{"formula": "Ga7AsSb6", "sg": "Cm", "case": "Sb-site Sn (Sn_Sb) (site 3 of 6), 1-in-18 replacement", "xc": "DFT-r2SCAN", "remark": "doubtful", "density of states N(E) averaged over approximately EF ± 0.4 eV [states/eV per atom]": 0.086}
{"formula": "B2 MnZn", "sg": "Pm-3m", "case": "Zn-site Au (Au_Zn), 1-in-16 replacement", "xc": "DFT-PBE", "density of states N(E) averaged over approximately EF ± 0.4 eV [states/eV per atom]": 0.585, "total magnetic moment per cell [μB]": 0.000, "maximum atom-resolved spin moment [μB]": 3.359}
{"formula": "HfNbGa4", "sg": "Pmmm", "case": "W substituting for Nb, 1 in 6", "xc": "DFT-PBE", "density of states N(E) averaged over approximately EF ± 0.4 eV [states/eV per atom]": 0.479}
{"formula": "Mg14MoGa", "sg": "Amm2", "xc": "DFT-r2SCAN", "density of states N(E) averaged over approximately EF ± 0.4 eV [states/eV per atom]": 0.509}